First-principles data

| compound | space group | case | method | remark | shortest Ru–Ge distance around Ru (×4) [angstrom] | spring constant along the Ru–Ge axis for each of the 4 nearest Ge atoms [eV/Å²] |
|---|---|---|---|---|---|---|
| zinc-blende Ge₀.₅Si₀.₅ | F4̄3m | ruthenium incorporated on the silicon sublattice, ordered structure, neutral charge state | PBEsol | from a small supercell, whose images affect the defect strongly | 2.37 | 9.9 |